When RaTe₃O₈ in P4₂/m, no. 84 is calculated with DD-r²SCANH with spin-orbit coupling, the calculated band gap is 4.3 eV.
When the (110) facet of La₃Ga₅O₁₂ (lanthanum gallium garnet) in Ia3̄d, no. 230 is calculated with r2SCAN, the surface energy γ is 1.2 J/m2.
We ran r²SCAN, Reuss's bound at 300 K on ScAlB₃ in R3̄m, no. 166 and found that its r2SCAN Reuss-averaged bulk modulus at 300 K is 165.1 GPa.
When Bi₂TiO₅ in Cmc2₁, no. 36 is calculated with HSE06, of the electrons alone, at long wavelengths, the birefringence δ is 0.025 and the refractive index n is 2.148.
We ran PBEsol on In3SiO6 in R-3 and found that its ωln is 24.4 meV, its defect-free London length λL is 83 nm, its ξ0 (clean limit) is 185 nm, its relative spread of the superconducting gap Δk across the Fermi surface is 12 % and its twice the first moment of the Eliashberg function α²F(ω) is 671 meV².
When MgGa₂SnN₄ in Pmn2₁, no. 31 is calculated with HSE06, the volume is 13 Å^3/atom.
When Nd₃AlGe₃ in Cmcm, no. 63 (spin-orbit: if heavy) is calculated with r2SCAN, the electrical resistivity of a square nanowire 8 nm wide at 300 K (r2SCAN, with any SOC correction) is 105.5 uOhm cm.
We ran Meep, on r²SCAN with the gap of HSE06 on BaLaMgRuO₆ in F4̄3m, no. 216 and found that its extinction ratio of the wire grid at 365 nm is 4.6 dB and its wire grid polarizer transmission (365 nm) is 83 %.